Simulation summary

| formula | space group | case | method | result |
|---|---|---|---|---|
| VZr3CN | Imm2 | in the Ti3VCN lattice | r2SCAN | lowest optical phonon at the zone centre (negative if imaginary) 174.7 cm⁻¹ |
| CdMgTe2 | P-4m2 | - | HSE06 | calculated band gap 2.3 eV |
| Al2PSb | P3m1 | +3% [11-20] uniaxial strain | revPBE0 | calculated band gap 1.4 eV |
| Lu3S4 | C2/m | - | PBEsol | volume 22 Å³/atom |